Simulation summary

Within DFT (LDA), a (110) film of TiRhAs (about 8 Å thick (on the ordered crystal's own axes), with Sb for the outermost As) (remark: doubtful) is found to have a WF of 4.54 eV.
Within DFT-PBEsol, Zr_Ti in cesium thallium titanium chloride Cs2TlTiCl6 (space group Fm-3m, cubic) (1/4 substitution) is found to have a total spin magnetic moment of the cell of 4 μB and a maximum spin magnetic moment on a single atom of 1.016 μB.
Neutral V_Y (next to 12 Si) in yttrium nickel silicide Y2NiSi3 (space group P6/mmm, hexagonal) (24-atom supercell, referenced to the pure elements) was studied in hybrid DFT (HSE06) (remark: doubtful: it includes the strain energy of another functional's geometry), where its E_f equals 4.61 eV.
Within DFT (r2SCAN), the (10-10) surface of PtAu (space group P63/mmc) (12.1 Å film) is found to have a WF of 5.48 eV.
the Ni-Ag-Cu compound NiAg2Cu4 (space group Cm, monoclinic) was studied in MACE-MPA-0 (machine-learned potential), where its E_form equals 0.12 eV/atom.
A (100) slab of Ir-Pt-Pd compound IrPt4Pd3 (space group I4/mmm, tetragonal) (9.7 Å thick layer) was studied in hybrid DFT (HSE06) (remark: doubtful), where its electronic density of states near the Fermi level (within about 0.2 eV) equals 1.040 states/eV per atom.
Within r2SCAN+D3(BJ), a sheet of Hf3SnS8 (space group P2/m) (2 layers) is found to have a directionally averaged hole effective mass (harmonic mean) of 0.417 m0.
A (010) slab of As1 Ga4 N2 P1 (space group Cm, monoclinic) (7.1 Å thick layer) was studied in hybrid DFT (HSE06), where its computed minimum direct band gap equals 1.573 eV.
Within DFT-PBEsol, neutral V_Y in yttrium nickel indium silicide Y3NiIn3Si2 (space group P31m, trigonal) (27-atom supercell) is found to have an electronic density of states near the Fermi level (within about 0.4 eV) of 0.434 states/eV per atom.
A (110) slab of Sc-Hf-Ir-Co compound ScHfIrCo (space group F-43m, cubic) (4.5 Å thick layer) was studied in DFT (r2SCAN), where its surface energy σ equals 1.96 J/m².
Within PET-OMAD-S (machine-learned potential), Pb substituting for Zr (site 1 of 3) in HfZr5N6 (space group P-6m2) (1 in 20) is found to have a substitution energy E_sub of 6.93 eV.
Within DFT-PBEsol, diiridium trisulfide (Ir2S3) (space group Pbcn, orthorhombic) is found to have an E_form of -0.48 eV/atom. Experiment gives Ir2S3 (Pbcn) a formation enthalpy of -234 kJ/mol.